Formula, Symmetry, Functional, Result
MgAl6SiAs8, Pmn21, HSE06, calculated band gap with SOC 1.87 eV
Cu₄Mg₈Al₃GeSe₁₆, "Cm, monoclinic", r2SCANh, calculated band gap with SOC 0.56 eV; crystal density 4.00 g/cm^3; formation energy with respect to competing phases 45 meV/atom